Simulation summary

BN, neutral B vacancy (V_B) in a sheet, 32-atom simulation cell, N-rich chemical potentials / MS2 (remark: doubtful: it includes the strain energy of another functional's geometry) / ΔEf: 7.43 eV
ω-Zr, neutral lattice vacancy (V_Zr) (14-fold site), 36-atom host supercell, chemical potentials taken from the elemental phases / r²SCAN (remark: doubtful: it includes the strain energy of another functional's geometry) / ΔEf: 3.30 eV
monoclinic ordered Hf₀.₅Zr₀.₅O₂ (#7), neutral Zr vacancy (V_Zr), 24-atom host supercell, chemical potentials taken from the elemental phases / MACE-MPA-0 (machine-learned potential) / ΔEf: 15.15 eV
hexagonal Nb₂TaN₃ (#187), neutral Nb vacancy (V_Nb), referenced to the elemental phases, 24 atoms per supercell, biaxial ε∥ = +1.5% in (0001) / SevenNet-l3i5 (machine-learned potential) / ΔEf: 3.26 eV
monoclinic ordered Sb₂Se₁.₂₅S₁.₇₅ (#6), neutral H interstitial defect (Hᵢ), 40-atom host supercell, chemical potentials taken from the elemental phases / PBE+D3(BJ) / ΔEf: 0.77 eV
trigonal GeC (#156), neutral C vacancy (V_C) (site 3 of 5), 30-atom simulation cell, C-rich chemical potentials / r²SCAN (remark: doubtful: it includes the strain energy of another functional's geometry) / ΔEf: 3.18 eV
TiTaSi4 (Amm2), neutral Ti vacancy, 30-atom cell, from the pure elements / MACE-MPA-0 (machine-learned potential) / ΔEf: 3.13 eV
cubic InAgLi₂ (#216), neutral Ag-on-Li antisite (Ag_Li) (next to 4 Ag and 4 Li), 32-atom host supercell, chemical potentials taken from the elemental phases / r²SCAN / ΔEf: 0.51 eV